Relaxed structures from a DFT study of the C vacancy at the Si core of the 30° Shockley partial in SiC (F-43m)

They can include metastable forms and reference structures, such as a clean host or a free molecule. Learned potentials proposed many of the starting structures, and made any amorphous part.

The defect in the dipole's cell (C287Si288, charge -2), relaxed in r2SCAN:
575
Lattice="16.4965 -15.1155 0.7512 15.6266 15.1155 -0.6638 0 0 12.3218" pbc="T T T"
C 9.608 7.234 -0.287
C 13.225 4.709 -0.153
Si 20.34 5.348 -0.158
C 20.324 7.227 -0.168
Si 11.398 7.867 -0.215
Si 22.093 7.863 -0.219
C 11.413 9.776 -0.212
C 16.858 2.195 -0.054
Si 13.274 2.823 -0.095
Si 18.619 2.828 -0.074
C 18.575 4.713 -0.123
Si 15.004 5.335 -0.129
C 14.988 7.223 -0.146
Si 16.766 7.848 -0.136
C 16.772 9.736 -0.116
Si 13.21 10.385 -0.139
Si 18.547 10.361 -0.127
C 18.566 12.247 -0.077
C 13.25 12.284 -0.078
Si 11.672 0.299 0.044
Si 16.944 0.309 0.034
Si 15.049 12.902 -0.041
C 9.976 -0.365 0.118
C 13.508 -2.837 0.17
Si 9.994 -2.251 0.234
Si 20.649 -2.186 0.175
C 22.526 -5.332 0.31
C 24.328 -2.754 0.324
Si 8.256 -4.812 0.374
Si 24.317 -4.676 0.375
C 8.276 -2.992 0.366
C 6.465 -5.389 0.458
Si 4.704 -2.235 0.547
Si 26.139 -2.143 0.614
C 4.728 -0.339 0.657
Si 3.04 0.318 0.739
C 31.633 -0.315 0.816
Si 29.862 0.333 0.864
C 3.232 2.208 0.915
C 26.275 -0.268 1.015
Si 5.058 2.82 0.976
C 5.099 4.712 1.058
Si 26.511 2.934 1.186
C 26.539 4.794 1.199
Si 6.908 5.318 1.185
Si 8.711 7.871 1.23
C 7.366 -0.499 1.264
C 8.786 2.145 1.317
C 24.746 2.362 1.288
C 10.526 4.702 1.319
Si 22.993 5.396 1.308
C 12.302 7.23 1.34
C 22.984 7.263 1.309
Si 10.571 2.808 1.382
Si 21.272 2.846 1.421
C 15.906 4.708 1.42
C 21.237 4.732 1.378
Si 12.316 5.333 1.367
Si 17.68 5.334 1.416
C 17.66 7.222 1.402
Si 19.434 7.848 1.381
Si 14.091 7.851 1.386
C 14.101 9.748 1.403
C 19.431 9.731 1.397
Si 15.888 10.369 1.43
C 23.085 -0.308 1.525
C 14.185 2.192 1.47
C 19.52 2.204 1.474
Si 15.957 2.819 1.473
C 15.925 12.263 1.487
Si 17.713 12.894 1.486
C 12.531 -0.326 1.622
C 17.856 -0.32 1.587
Si 9.005 0.269 1.573
Si 14.29 0.306 1.585
Si 19.612 0.316 1.561
Si 24.709 0.543 1.641
C 14.388 -12.895 1.701
Si 16.177 -12.271 1.674
C 16.23 -10.382 1.737
Si 18.019 -9.755 1.746
Si 16.23 -4.719 1.742
C 16.183 -2.835 1.691
Si 12.62 -2.21 1.711
Si 17.956 -2.206 1.685
Si 12.691 -9.726 1.794
C 18.036 -7.866 1.769
C 12.695 -7.849 1.808
Si 14.472 -7.227 1.773
Si 19.826 -7.24 1.801
C 14.453 -5.346 1.759
C 19.818 -5.349 1.78
Si 10.895 -4.731 1.824
Si 21.605 -4.715 1.824
C 10.86 -2.852 1.786
C 21.565 -2.825 1.761
Si 7.361 -2.302 1.845
Si 23.339 -2.162 1.784
C 23.417 -7.887 1.912
Si 9.138 -7.241 1.91
C 9.127 -5.374 1.918
C 25.221 -5.331 1.948
Si 5.578 -4.764 2.012
C 5.589 -2.892 2.038
Si 27.023 -4.722 2.079
C 27.062 -2.826 2.143
Si 5.793 0.274 2.114
Si 28.874 -2.211 2.233
C 2.17 -0.326 2.265
Si 0.418 0.316 2.311
C 29.014 -0.316 2.402
Si 27.286 0.333 2.523
C 5.985 2.151 2.507
C 27.372 2.235 2.677
Si 7.816 2.744 2.78
C 7.812 4.662 2.76
C 23.876 4.806 2.839
Si 9.606 5.318 2.832
Si 25.658 5.399 2.759
C 9.609 7.224 2.794
Si 23.887 2.953 2.859
C 13.221 4.704 2.924
Si 15.002 5.333 2.949
Si 20.343 5.349 2.924
C 14.988 7.222 2.93
C 20.325 7.231 2.913
Si 11.402 7.85 2.868
Si 16.767 7.85 2.942
Si 22.095 7.869 2.864
C 11.422 9.746 2.876
Si 13.214 10.368 2.947
C 11.485 2.182 2.964
C 16.862 2.195 3.026
C 22.165 2.226 2.964
Si 13.268 2.816 2.986
Si 18.622 2.828 3.008
C 18.577 4.714 2.958
C 16.777 9.74 2.96
Si 18.557 10.366 2.951
C 13.259 12.261 3.013
C 18.598 12.259 2.999
Si 15.054 12.894 3.045
C 15.201 -0.323 3.131
C 20.492 -0.313 3.133
Si 11.59 0.301 3.136
Si 16.955 0.31 3.116
Si 22.224 0.331 3.072
C 17.051 -12.906 3.202
Si 18.851 -12.276 3.213
C 18.861 -2.836 3.249
Si 15.28 -2.206 3.22
C 9.794 -0.345 3.218
Si 13.522 -12.26 3.266
C 13.566 -10.372 3.315
C 18.904 -10.387 3.286
Si 20.702 -9.764 3.339
Si 15.347 -9.747 3.288
C 15.358 -7.862 3.309
Si 17.139 -7.233 3.306
C 17.126 -5.35 3.291
Si 13.559 -4.72 3.301
Si 18.906 -4.72 3.304
C 13.519 -2.841 3.251
Si 9.949 -2.218 3.32
Si 20.633 -2.197 3.264
C 10.033 -7.856 3.428
C 20.723 -7.87 3.355
Si 11.806 -7.23 3.362
Si 22.517 -7.241 3.426
C 11.791 -5.356 3.35
C 22.525 -5.334 3.39
C 24.333 -2.752 3.399
C 6.457 -5.372 3.541
Si 8.22 -4.733 3.462
Si 24.317 -4.681 3.453
C 8.181 -2.816 3.459
Si 4.765 -2.243 3.622
Si 26.178 -2.188 3.695
C 4.938 -0.35 3.712
Si 3.136 0.303 3.801
C 31.649 -0.325 3.918
Si 29.903 0.316 3.974
Si 24.773 0.528 3.993
C 3.254 2.196 3.988
Si 5.071 2.808 4.049
C 26.418 -0.322 4.051
C 5.103 4.705 4.131
Si 26.537 2.902 4.257
C 26.552 4.771 4.274
Si 6.909 5.314 4.262
Si 8.71 7.863 4.309
C 8.75 2.124 4.416
C 24.783 2.343 4.377
C 10.518 4.687 4.402
Si 12.314 5.318 4.448
Si 22.995 5.388 4.397
C 12.305 7.209 4.42
C 22.984 7.256 4.39
C 14.186 2.192 4.548
Si 10.556 2.79 4.469
Si 21.272 2.844 4.506
C 15.905 4.708 4.5
C 21.236 4.729 4.46
Si 17.679 5.334 4.496
C 17.656 7.221 4.482
Si 14.093 7.839 4.466
Si 19.43 7.847 4.462
C 14.11 9.731 4.482
C 19.426 9.729 4.481
Si 15.894 10.363 4.509
C 23.205 -0.277 4.631
Si 14.293 0.305 4.648
C 19.519 2.203 4.557
Si 15.958 2.82 4.552
C 15.938 12.255 4.563
Si 17.722 12.893 4.559
C 12.537 -0.33 4.671
C 17.852 -0.321 4.678
Si 19.607 0.315 4.659
C 14.39 -12.904 4.782
Si 16.175 -12.271 4.757
C 16.228 -10.382 4.818
Si 18.017 -9.753 4.827
C 18.034 -7.864 4.849
C 14.452 -5.348 4.843
Si 16.229 -4.72 4.825
C 10.861 -2.859 4.842
C 16.181 -2.836 4.775
C 21.579 -2.815 4.84
Si 12.619 -2.214 4.779
Si 17.952 -2.207 4.77
Si 8.934 0.26 4.825
Si 12.695 -9.733 4.876
C 12.695 -7.855 4.891
Si 14.471 -7.23 4.856
Si 19.825 -7.238 4.882
C 19.819 -5.346 4.861
Si 10.895 -4.737 4.892
Si 21.609 -4.711 4.904
Si 23.367 -2.152 4.869
C 23.417 -7.892 4.991
Si 9.139 -7.249 4.976
C 9.128 -5.382 4.966
C 25.22 -5.34 5.028
Si 5.572 -4.768 5.104
Si 7.338 -2.295 5.107
Si 27.029 -4.749 5.161
C 5.575 -2.9 5.151
C 27.069 -2.857 5.225
Si 28.88 -2.224 5.319
C 2.196 -0.326 5.317
Si 0.444 0.312 5.376
Si 5.716 0.29 5.368
C 29.008 -0.329 5.498
Si 27.257 0.319 5.602
C 5.951 2.175 5.606
C 7.337 -0.489 5.683
C 27.378 2.213 5.762
C 7.806 4.668 5.842
Si 25.661 5.375 5.839
Si 7.796 2.758 5.871
Si 23.904 2.892 5.936
C 23.886 4.768 5.918
Si 9.604 5.316 5.913
C 9.609 7.219 5.874
Si 11.408 7.832 5.945
Si 22.091 7.862 5.942
C 11.437 9.712 5.946
C 11.5 2.182 6.043
C 22.169 2.226 6.043
C 13.224 4.707 6.008
C 18.574 4.713 6.039
Si 15.002 5.333 6.032
Si 20.339 5.347 6.004
C 14.986 7.221 6.015
C 20.321 7.227 5.992
Si 16.764 7.847 6.025
C 16.77 9.735 6.045
Si 13.224 10.351 6.022
Si 18.546 10.361 6.034
C 16.858 2.195 6.108
Si 13.273 2.821 6.066
Si 18.62 2.828 6.089
C 13.287 12.239 6.08
C 18.566 12.247 6.085
Si 15.072 12.889 6.121
C 15.185 -0.323 6.215
C 20.536 -0.307 6.206
Si 11.671 0.298 6.205
Si 16.946 0.309 6.2
Si 22.292 0.349 6.152
C 17.056 -12.909 6.279
Si 18.855 -12.278 6.29
C 13.508 -2.839 6.332
C 18.869 -2.833 6.329
Si 15.273 -2.205 6.302
Si 20.644 -2.191 6.342
C 9.975 -0.366 6.279
Si 13.523 -12.274 6.352
C 13.567 -10.384 6.398
C 18.904 -10.389 6.362
Si 15.346 -9.752 6.37
Si 20.703 -9.769 6.416
C 15.358 -7.866 6.39
C 20.722 -7.874 6.434
Si 11.801 -7.234 6.444
Si 17.139 -7.234 6.387
C 11.781 -5.354 6.432
C 17.129 -5.35 6.372
Si 13.553 -4.72 6.382
Si 18.909 -4.718 6.385
Si 9.993 -2.251 6.395
C 10.027 -7.862 6.509
Si 22.515 -7.246 6.505
C 22.521 -5.342 6.469
Si 8.254 -4.812 6.536
Si 24.311 -4.694 6.532
C 8.274 -2.992 6.527
C 24.319 -2.776 6.476
C 6.462 -5.389 6.619
Si 4.704 -2.235 6.709
Si 26.152 -2.221 6.743
C 4.729 -0.339 6.82
Si 3.041 0.317 6.904
C 31.678 -0.329 6.993
Si 29.917 0.3 7.043
C 26.303 -0.345 7.064
C 3.231 2.207 7.077
Si 5.057 2.819 7.138
C 5.097 4.71 7.219
Si 6.907 5.315 7.346
C 7.365 -0.499 7.426
Si 26.53 2.844 7.351
C 26.552 4.734 7.361
Si 8.71 7.861 7.389
C 8.785 2.144 7.478
C 24.761 2.311 7.468
Si 10.57 2.806 7.544
C 10.525 4.698 7.482
C 21.237 4.73 7.537
Si 12.317 5.327 7.533
Si 22.995 5.389 7.464
C 12.304 7.219 7.511
C 22.984 7.257 7.466
Si 19.431 7.849 7.541
C 14.183 2.193 7.632
C 19.523 2.203 7.636
Si 15.956 2.82 7.634
Si 21.275 2.845 7.583
C 15.904 4.708 7.582
Si 17.678 5.335 7.577
C 17.657 7.222 7.563
Si 14.092 7.844 7.553
C 14.105 9.736 7.574
C 19.429 9.731 7.558
Si 15.89 10.364 7.596
C 23.158 -0.29 7.727
Si 9.004 0.268 7.734
Si 14.289 0.306 7.746
Si 19.627 0.316 7.732
C 15.93 12.256 7.658
Si 17.715 12.892 7.653
Si 16.176 -12.279 7.84
Si 17.958 -2.206 7.849
C 12.53 -0.327 7.783
C 17.865 -0.319 7.754
Si 24.819 0.498 7.837
C 14.391 -12.919 7.867
C 16.228 -10.389 7.899
Si 18.017 -9.757 7.908
C 18.035 -7.868 7.93
Si 14.469 -7.235 7.935
C 14.452 -5.352 7.921
C 19.82 -5.348 7.941
Si 16.229 -4.721 7.904
C 10.859 -2.853 7.947
C 16.184 -2.836 7.853
C 21.575 -2.82 7.92
Si 12.619 -2.211 7.872
Si 23.357 -2.162 7.947
Si 12.691 -9.751 7.956
C 12.693 -7.866 7.97
Si 19.826 -7.239 7.962
Si 10.894 -4.734 7.985
Si 21.61 -4.712 7.983
Si 7.36 -2.301 8.007
C 23.416 -7.891 8.073
Si 9.138 -7.246 8.069
C 9.126 -5.378 8.078
C 25.224 -5.345 8.103
Si 5.576 -4.763 8.173
Si 27.039 -4.777 8.217
C 5.588 -2.891 8.2
C 27.107 -2.926 8.229
Si 5.794 0.274 8.277
Si 28.906 -2.258 8.371
C 2.177 -0.328 8.438
C 29.028 -0.366 8.545
Si 0.425 0.31 8.485
Si 27.218 0.069 8.695
C 5.985 2.151 8.669
C 27.347 2.112 8.882
Si 7.817 2.745 8.941
C 7.813 4.662 8.921
Si 25.662 5.388 8.908
Si 23.885 2.952 9.018
C 23.879 4.804 8.991
Si 9.606 5.319 8.995
C 9.608 7.226 8.958
Si 11.401 7.852 9.037
Si 22.094 7.87 9.02
C 11.419 9.749 9.044
C 11.484 2.182 9.126
C 22.167 2.233 9.126
Si 13.267 2.817 9.15
C 13.221 4.705 9.091
C 18.576 4.715 9.118
Si 15.001 5.333 9.114
Si 20.341 5.35 9.082
C 14.988 7.222 9.098
C 20.324 7.232 9.072
Si 16.767 7.849 9.107
C 16.777 9.739 9.127
Si 13.212 10.366 9.116
Si 18.556 10.366 9.115
C 16.861 2.196 9.186
Si 18.621 2.83 9.167
C 13.252 12.257 9.185
C 18.597 12.258 9.165
Si 15.045 12.893 9.21
C 15.2 -0.323 9.291
C 20.529 -0.307 9.301
Si 11.589 0.302 9.297
Si 16.954 0.31 9.275
Si 22.274 0.348 9.257
C 17.052 -12.91 9.368
Si 13.503 -12.311 9.438
Si 18.851 -12.277 9.377
C 18.904 -10.387 9.448
C 13.518 -2.842 9.411
C 18.872 -2.832 9.411
Si 15.28 -2.206 9.381
Si 20.649 -2.192 9.427
C 9.793 -0.344 9.379
C 13.554 -10.403 9.479
Si 15.339 -9.761 9.45
Si 20.703 -9.762 9.5
C 15.354 -7.871 9.47
C 20.726 -7.865 9.515
Si 11.806 -7.233 9.52
Si 17.138 -7.236 9.467
C 11.79 -5.358 9.509
C 17.128 -5.35 9.452
C 22.536 -5.322 9.548
Si 13.559 -4.721 9.461
Si 18.91 -4.717 9.465
C 24.363 -2.723 9.533
Si 9.949 -2.218 9.48
C 10.034 -7.864 9.58
Si 22.522 -7.234 9.586
Si 8.22 -4.732 9.62
Si 24.335 -4.666 9.603
C 8.18 -2.816 9.618
C 6.456 -5.372 9.699
Si 26.263 -2.145 9.69
Si 4.765 -2.243 9.785
C 4.94 -0.35 9.877
Si 3.138 0.302 9.967
C 31.622 -0.325 10.087
Si 29.859 0.313 10.126
C 3.257 2.196 10.151
Si 5.073 2.81 10.211
Si 24.985 0.551 10.349
C 5.105 4.708 10.292
Si 26.525 2.924 10.417
C 26.552 4.788 10.426
Si 6.911 5.319 10.423
C 24.763 2.388 10.538
Si 22.993 5.395 10.55
C 22.984 7.261 10.545
Si 8.712 7.877 10.469
C 8.751 2.126 10.578
Si 10.557 2.793 10.631
C 10.518 4.692 10.565
C 21.235 4.734 10.617
Si 12.313 5.326 10.614
C 12.302 7.223 10.59
C 17.658 7.221 10.644
Si 14.092 7.846 10.633
Si 19.432 7.847 10.623
C 19.428 9.728 10.642
C 14.186 2.193 10.709
C 19.517 2.205 10.715
Si 15.958 2.82 10.713
Si 21.268 2.85 10.664
C 15.906 4.708 10.662
Si 17.68 5.334 10.657
C 14.104 9.739 10.653
Si 15.89 10.366 10.674
C 15.929 12.258 10.73
Si 17.716 12.894 10.723
C 12.537 -0.329 10.831
C 17.852 -0.319 10.833
C 23.279 -0.25 10.81
Si 14.293 0.305 10.808
Si 19.607 0.317 10.813
Si 16.171 -12.273 10.92
C 16.183 -2.835 10.935
Si 12.619 -2.213 10.939
Si 17.955 -2.205 10.929
C 14.385 -12.909 10.953
C 16.227 -10.383 10.98
Si 18.017 -9.751 10.988
Si 12.695 -9.729 11.033
C 12.697 -7.851 11.049
C 18.037 -7.862 11.01
Si 14.472 -7.228 11.015
Si 19.829 -7.233 11.042
C 14.454 -5.346 11.002
C 19.828 -5.339 11.021
Si 16.231 -4.719 10.985
C 10.861 -2.858 11.002
C 21.606 -2.8 10.997
Si 23.409 -2.129 11.026
Si 8.935 0.261 10.986
Si 9.139 -7.245 11.128
C 9.128 -5.38 11.123
Si 10.896 -4.736 11.051
Si 21.621 -4.699 11.063
C 23.42 -7.884 11.152
C 25.219 -5.318 11.186
Si 5.574 -4.768 11.265
Si 27.009 -4.691 11.306
C 5.576 -2.901 11.312
Si 7.339 -2.295 11.268
C 27.034 -2.752 11.359
Si 28.838 -2.18 11.468
C 2.186 -0.324 11.479
Si 0.429 0.316 11.534
Si 5.718 0.291 11.529
C 28.855 -0.279 11.616
C 7.338 -0.489 11.845
Si 27.054 0.47 11.802
C 5.953 2.177 11.767
C 27.362 2.312 11.956
Si 7.798 2.761 12.032
C 7.808 4.673 12.002
Si 25.654 5.401 11.993
Si 23.885 2.93 12.087
C 23.878 4.797 12.076
Si 9.605 5.326 12.074
C 11.501 2.183 12.204
C 22.161 2.233 12.2
Si 22.276 0.35 12.293
C 17.056 -12.906 12.44
C 15.183 -0.322 12.373
C 20.521 -0.303 12.352
Si 18.855 -12.276 12.45
Si 13.518 -12.247 12.515
C 18.906 -10.387 12.522
Si 15.348 -9.742 12.531
Si 17.142 -7.23 12.548
C 17.132 -5.347 12.532
Si 13.554 -4.717 12.541
Si 18.912 -4.715 12.544
C 18.873 -2.831 12.487
Si 15.274 -2.204 12.461
C 13.569 -10.363 12.558
Si 20.704 -9.766 12.577
C 15.361 -7.858 12.551
C 20.725 -7.87 12.594
Si 11.802 -7.225 12.601
C 11.782 -5.348 12.591
C 10.025 -7.844 12.664
Si 22.519 -7.238 12.666
